Computed values

Task: estimate the MACE-MPA-0 (machine-learned potential) result for tetragonal BaPbO3 ((100) plane strained biaxially by +2%).
Answer: ΔE vs. the undeformed cell 7.118 meV per atom and mean in-plane stress (negative in compression) 3.368 GPa

Q: What does WC give for SrLa2SnO6 (R-3, #148) (-1.5% [11-20] uniaxial strain)?
A: The ΔE vs. the undeformed cell is 1.663 meV per atom and the σ (uniaxial, tension positive) is -2.213 GPa.